Simulation summary

bare RuAl(110) surface, surface Ru atom (bonded to 6 Al and 4 Ru, and to Br of the adsorbate; 0.1 Å above the adsorbate-free surface's top heavy atom) beside intact adsorbed HBr, surface concentration Γ = 1.00 nm⁻² / r²SCAN+rVV10 (remark: at best metastable, as a reacted form is lower) / shortest bond length Ru-Al: 2.58 Å / longest bond length Ru-Al: 2.64 Å / shortest bond length Ru-Ru: 3.01 Å / longest bond length Ru-Ru: 3.04 Å / bond length Ru-Br (to the adsorbate): 2.63 Å